compound & space group & case & method & result \\
\hline
TaAsO5 & P4/nmm & -3.6% uniaxial strain along [110], other dimensions held & r²SCAN & mean NN distance 1.709 Å; shortest O–neighbor distance in the first coordination shell 1.661 Å \\
Al$_{2}$SiTe & I-42d & under +1.5% shear between [001] and [100] & HSE & mean NN distance 2.505 Å; shortest Te–neighbor distance in the first coordination shell 2.733 Å; distance from tellurium to the furthest atom in its first coordination sphere 2.748 Å \\
In$_{2}$SnF$_{4}$ & I4/mmm & at the lattice parameters of In$_{2}$PbF$_{4}$ & rVV10 & mean NN distance 2.503 Å; mean Sn-site bond distance (CN = 8) 2.547 Å \\
Zr2AlN & R-3m & on the lattice of Zr2InN & r²SCAN & mean NN distance 2.497 Å; mean Al-site bond distance (CN = 12) 3.190 Å \\